DFT results

1. [Sr(C3H2O4)(OH)(H2O)5]⁻ in aqueous solution, roughly dodecahedral, singlet, ligand bound by 2 carboxyl O; ligand, in any protonation state: malonate: B3LYP-D4/C-PCM with no outer waters largest harmonic vibrational wave number ν̃ 3830 cm-1
2. [Co(CH2N5)2(OH)(H2O)]⁻ in aqueous solution, tetrahedral, quartet, ligand bound by 2 ring N; ligand, in any protonation state: 5-aminotetrazolate: B3LYP-D4/C-PCM with no outer waters largest harmonic vibrational wave number ν̃ 3817 cm-1
3. aqueous [Ce(C6H5O7)(OH)(H2O)4]⁻, distorted dodecahedral, doublet, ligand bound by 1 alcohol OH and 2 carboxyl O, protonated at coordinated alcohol O; ligand, in any protonation state: citrate: B3LYP-D4/C-PCM with no outer waters largest harmonic vibrational wave number ν̃ 3837 cm-1
4. aqueous [BiBr(H2O)7]²⁺, dodecahedral, singlet: B3LYP-D4/C-PCM with no outer waters largest harmonic vibrational wave number ν̃ 3830 cm-1